Within r2SCAN+rVV10, hexagonal Pb3Cs5F15 [P63mc] is found to have a net magnetic moment of 0.00 μB per atom.
orthorhombic FeMgSiO4 [Imma] was studied in r2SCAN meta-GGA, where its net magnetic moment equals 0.00 μB per atom.
Within HSE06 hybrid DFT, tetragonal LiNa2PS4 [I-42m] is found to have a net magnetic moment of 0.00 μB per atom.
Within GGA-PBE, rhombohedral Nb3TiO6 [R-3] is found to have a net magnetic moment of 0.00 μB per atom.
rhombohedral CrTlSe2 [R-3m] was studied in r2SCAN meta-GGA, where its net magnetic moment equals 0.75 μB per atom.
Within r2SCAN+rVV10, Cs2PdBr4F2 [I4/mmm] is found to have a net magnetic moment of 0.00 μB per atom.
monoclinic CaCO3 [P21] was studied in r2SCAN meta-GGA, where its net magnetic moment equals 0.00 μB per atom.
Within r2SCAN meta-GGA, rhombohedral AuCsF6 [R-3] is found to have a net magnetic moment of 0.00 μB per atom.
Within r2SCAN meta-GGA, tetragonal Sn2Ta5Si [I4/mcm] is found to have a net magnetic moment of 0.00 μB per atom.
Within r2SCAN+U+rVV10, monoclinic VO2F [Pm] is found to have a net magnetic moment of 0.00 μB per atom.
Within r2SCANh, orthorhombic BeCuLiS2 [Fdd2] is found to have a net magnetic moment of 0.00 μB per atom.
Within GGA-PBE, rhombohedral TlCs6Te2 [R-3m] is found to have a net magnetic moment of 0.00 μB per atom.
Within GGA-PBE, orthorhombic ZnCuKP4 [Fdd2] is found to have a net magnetic moment of 0.00 μB per atom.
tetragonal Ni2LaP4 [I4/mmm] was studied in r2SCAN meta-GGA, where its net magnetic moment equals 0.00 μB per atom.
LaRh3TlS2 [R-3m] was studied in GGA-PBE, where its net magnetic moment equals 0.00 μB per atom.
triclinic Co2NaF6 [P1] was studied in r2SCAN+U, where its net magnetic moment equals 0.11 μB per atom.
Within r2SCAN meta-GGA, trigonal RuMo5H5 [P3m1] is found to have a net magnetic moment of 0.00 μB per atom.
trigonal FeTiBaAs2 [P3m1] was studied in r2SCAN meta-GGA (remark: the magnetic order is undecided), where its net magnetic moment equals 0.41 μB per atom.
orthorhombic GaPd2Y [Pnma] was studied in GGA-PBE, where its net magnetic moment equals 0.00 μB per atom.
monoclinic FeLi3SiO5 [C2] was studied in r2SCAN+U, where its net magnetic moment equals 0.00 μB per atom.
CaPtSb [Pnma] was studied in r2SCAN meta-GGA, where its net magnetic moment equals 0.00 μB per atom.
LiYbBi [P63mc] was studied in r2SCAN+rVV10, where its net magnetic moment equals 0.00 μB per atom.
monoclinic Fe2Co2Cs4O9 [C2] was studied in r2SCAN+rVV10, where its net magnetic moment equals 0.00 μB per atom.
Within r2SCAN+rVV10, orthorhombic MnBa2Sb2 [Ibam] is found to have a net magnetic moment of 0.00 μB per atom.